Simulation summary

When K on In's site in InAl3P4 (space group P-43m) (an ordered alloy) is calculated with HSE06, the distance from the K atom to its nearest neighbour, P (charge -1) is 2.75 Å, the displacement of the K atom from the lattice site (charge -1) is 0.47 Å, the distance from the K atom to its nearest neighbour, P (charge -2) is 2.80 Å and the displacement of the K atom from the lattice site (charge -2) is 0.07 Å.

We ran DD-RSH-CAM on a substitutional K impurity at the Ga site in ordered Ga0.75Al0.25P (space group No. 215) (an ordered alloy) and found that its distance from the K atom to its nearest neighbour, P (charge +1) is 2.83 Å, its displacement of the K atom from the lattice site (charge +1) is 0.66 Å, its distance from the K atom to its nearest neighbour, P (charge 0) is 2.78 Å, its displacement of the K atom from the lattice site (charge 0) is 0.72 Å, its distance from the K atom to its nearest neighbour, P (charge -1) is 2.71 Å and its displacement of the K atom from the lattice site (charge -1) is 0.59 Å.